In-Ga-Zn oxide (amorphous, 1:2:1 metal atomic ratio), O atom (bonded to 1 In, 1 Ga and 1 Zn at 1.84 to 2.15 Å), pristine, quenched model 6; LAK on r2SCAN geometries (remark: such values missed their lab check; a learned potential made the glass); ¹⁷O QCC (C_Q) 4.31 MHz
amorphous oxide of In and Zn in the atomic ratio 1:3, In atom (bonded to 4 O; to 5 O without the defect; 2.39 Å from the defect) at an O vacancy (charge +2; the missing O was bonded to 1 In and 3 Zn; nearest metals Zn at 2.4 Å, In at 2.4 Å, Zn at 2.5 Å, Zn at 2.7 Å and Zn at 2.9 Å); r2SCAN (remark: such values missed their lab check, which had only other elements; a learned potential made the glass; the sign means little, as η is near 1); quadrupole coupling constant C_Q of ¹¹⁵In 235 MHz; electric-field-gradient (EFG) asymmetry η 0.98
zinc-blende GaAs, Se_As-H_i associate, charge +1, spin 1/2, about C3v symmetry, nucleus: As with 4 Ga at 2.42 to 2.46 Å, 3.63 Å from the atom with the most spin, mean of 3 alike; HSE06 (remark: this charge is never the stable one; the isotropic part lacks core polarization; in a test radical the isotropic part was over 25% off the all-electron value); smallest-magnitude principal value of the ⁷⁵As hyperfine tensor 15.0 MHz; ⁷⁵As A-tensor principal value (second largest in magnitude) 15.7 MHz; ⁷⁵As hyperfine principal component A_zz (largest in magnitude) 20.7 MHz
amorphous oxide of Ga and Zn in the atomic ratio 2:1, O atom (bonded to 1 Ga and 2 Zn; 2.86 Å from the defect) at an O vacancy holding one H (charge +1; as H on metal; the missing O was bonded to 3 Ga; nearest metals Ga at 1.6 Å, Ga at 2.7 Å, Ga at 3.2 Å, Ga at 3.4 Å and Zn at 3.4 Å); r2SCAN (remark: not checked against measurements; a learned potential made the glass; without the cell's charged background, about 0.2 eV higher per unit of positive charge; with the core hole its sign may differ); initial-state O 1s core-level binding energy shift relative to the O average in the defect-free film -0.28 eV; O 1s binding energy shift without final-state effects, relative to the same atom in the absence of the defect -0.02 eV
initially bare monoclinic HfO2(-111), then modified (added HBr: 6.9 per nm²), recoil ejection of HBr from the surface, kick along the outward normal to the group HBr as a whole, which has no covalent bonds to the surface and whose Br is outermost, 1.31 nm² cell at 0 K; RPBE on r2SCAN geometries (remark: not checked against measurements); E_removal (neutral HBr to infinite separation, unrelaxed) 0.13 eV
In-Ga-Zn oxide (amorphous, 2:1:1 metal atomic ratio), O atom (neighbours Ga at 1.80 Å (which has 4 O), In at 2.05 Å (6 O), In at 2.16 Å (6 O); 2.2 Å from the defect) at an O vacancy (charge +2; the missing O was bonded to 1 In and 2 Ga; nearest metals Ga at 2.3 Å, In at 2.5 Å, Ga at 2.6 Å, In at 3.1 Å and In at 3.6 Å), spectrum broadened by 1 eV, photon energies calibrated using the experimental ZnO peak; LAK with a full core hole on r2SCAN geometries (remark: such values missed their lab check; a learned potential made the glass); O K-edge onset energy (σ = 0.25 Mb) 532.22 eV; spectral centroid E_c of the oxygen K-edge absorption in the range 528 to 548 eV 538.42 eV; O K-edge XAS peak position (1st of 2 peaks) 534.7 eV; energy of the 2nd of 2 peaks in the O K-edge XANES 545.7 eV
one CO molecule on free-standing monolayer 1H-MoS2 with a vacancy of one Mo and all its six S neighbours, chemisorbed; HSE06-D3(BJ) on r2SCAN+rVV10 geometries (remark: one such state, which may not be the lowest); largest absolute site moment pointing against the main moment, in its PAW sphere 0.83 μB; max. local moment magnitude (PAW sphere) 0.90 μB; calculated band gap at Γ for a periodic sheet of 74 atoms 0.81 eV
reaction NiCp(NO)(g) + 3 H2(g) → Ni(s) + CpH(g) + NH3(g) + H2O(g); CCSD(T) with measured sublimation enthalpies; Δ_rH(298 K) -3.12 eV
clean ZrN(100), ordered monolayer of the carboxylic acid C7H6O2 (R-COOH → RCOO* + ½ H2, R = phenyl), 4.77 × 10¹⁴ molecules/cm², 2 per cell; optB88-vdW on rev-vdW-DF2 geometries (remark: not checked against measurements; noisy by about 0.05 eV); substrate workfunction (WF) before SAM deposition 2.71 eV
anatase (TiO2), Co_Ti defect, net magnetization 3 μB (q = +2), 2 μB (q = +1), metastable geometry for q = +2; r2SCAN + one-dimensional multiphonon theory with HSE06 coupling (remark: the same atoms are lower as another defect; the host also self-traps holes; from an extrapolated curve; such values missed their lab check badly, and real capture can be far faster); hole trapping cross-section at 300 K, direct multiphonon mechanism, trap charge +1 before capture 1.2e-17 cm²
bare monoclinic ZrO2(-111), Si atom (bonded to H and 3 C) of intact adsorbed SiHMe3, coverage 0.75 per nm²; PBEsol ΔSCF on r2SCAN+rVV10 geometries (remark: not checked against measurements; at best metastable, as a reacted form is lower); core-level Si 2p3/2 binding-energy shift (relative to Si bonded to H and 3 C in gaseous SiHMe3) -0.14 eV
4H-SiC, Cl_C-Ga_Si associate, 4H polytype, charge +1, spin 1/2, on the hexagonal site of C and the hexagonal site of Si, about Cs symmetry, nucleus: Si with 4 C at 1.88 to 1.90 Å and 1 Si at 2.63 Å, 2.63 Å from the atom with the most spin, mean of 2 alike; HSE06; net spin within the atom's Voronoi cell 0.052 electrons; PAW-sphere s spin population of the atom 0.003 electrons; p-orbital spin population in the atom's PAW sphere 0.002 electrons; N_d↑ − N_d↓ in the atom's PAW sphere 0.013 electrons
rutile GeO2 (space group P42/mnm), Sc on Ge's site, charge 0, spin 1/2, about Cs symmetry, nucleus: O with 2 Ge at 1.95 to 1.97 Å and 1 Sc at 2.16 Å, with the most spin; HSE06; Fermi contact hyperfine coupling a_iso of ¹⁷O -51.5 MHz; anisotropic part b of the ¹⁷O hyperfine interaction (A∥ = a_iso + 2b) -119 MHz; oxygen-17 quadrupole coupling constant (QCC) -11.5 MHz; EFG asymmetry (V_xx − V_yy)/V_zz 0.67; net spin within the atom's Voronoi cell 0.780 electrons; PAW-sphere s spin population of the atom 0.012 electrons
bare Ru(0001) surface, band of the symmetric Ru-Al stretch of Al bonded to two C and three Ru (mixed with the motion of the slab's own bonds; one mode per cell) at the reacting site after the step AlMe3 → AlMe2* + Me*, supercell cross-section 1.0 nm²; rev-vdW-DF2 (remark: the product may have lower forms); mean bond distance of the stretching bonds 2.528 Å
second saddle point on the path by which F⁻ cleaves the Si–O bond of the SiO2 model compound Si(OH)2F-OSi(OH)3 in water, 6 further explicit waters, etchant at 1 mol/L, associative path; at this point: Si-O breaks; ωB97M-V/SMD//B3LYP-D4; Wiberg bond index of the Si–O bond to the leaving group 0.13; q_IAO(central Si) 2.02 e; IAO charge on the leaving O -1.06 e
Mo(110), with half a layer of O in threefold hollows (2×1), C atom (in C12H30HfN3; bonded to 2 H, N and C; one of 6 alike) of reacted Hf(NEt2)4 (split into C12H30HfN3 (on O) and C4H10N (on Mo)), coverage 0.55 per nm²; PBEsol ΔSCF on r2SCAN+rVV10 geometries (remark: not checked against measurements; other products may be lower); core-level C 1s binding-energy shift (relative to C bonded to 2 H, N and C in gaseous Hf(NEt2)4, a mean over 8 such atoms, after adding the adsorbate-free surface's work function) -0.04 eV